DFT results

compound, space group, system, experiment, functional, calculated band-gap energy [eV]
Pb4SnTe5, "I4/mmm, #139", -, "Pb0.8Sn0.2Te (alloy, Fm-3m): band gap = 0.21 eV (300 K, p-type, electrolyte contact, near-surface region, capacitance-voltage extrapolation)", HSEsol, 0.69
TaW6N7, "R-3, #148", -, -, vdW-DF-cx, 0.00
NaPdPSe4, "I4/mcm, #140", -0.5% isotropic strain within the (100) plane, -, PBE0@PBE, 2.27
AgCuBr2, "R3m, #160", "uniaxial strain ∥ [0001]: +2.25%, transverse dimensions constant", -, PBE, 0.34
rutile HfO2, -, -, HfO2 (phase not stated): band gap = 5.9 eV, GW (G₀W₀@PBEsol), 5.57
Al4PAs3, Pmm2, +1% biaxial strain in the (001) plane, -, GW (G₀W₀@PBE), 1.94
ordered Sn0.25Ge0.75O2, "C2/m, #12", -0.5% isotropic strain within the (001) plane, -, PBE0@PBE, 3.42
InGaAl2O6, R3, +2.4% biaxial strain in the (0001) plane, -, GW (G₀W₀@PBE), 4.34
W3ReS8, P-6m2, at 1.5 GPa, -, RPBE, 0.00
rutile TiO2, P42/mnm, "+1% biaxial strain in the (001) plane, other dimensions held", "unstrained TiO2 (rutile, P42/mnm): band gap = 3.1 eV", HSE06, 3.30
HfZrTi2O8, "Pmmm, #47", +1% isotropic strain within the (001) plane, -, HSEsol, 3.25
Ge8SSe4Te3, "Pm, #6", -, -, HSE06@PBE, 0.85
PbSiGe2, Pmm2, +4.5% shear strain between [100] and [001], -, LDA, 0.00
ordered Sc0.75Al0.25N, "P-6m2, #187", -, -, GW (G₀W₀@PBEsol), 2.26
CuZn4, C2/m, +3% uniaxial strain along [100], -, AM05, 0.00
alpha-Ga2O3, R-3c, -, "band gap = 5.1 eV (α, corundum)", WC, 2.67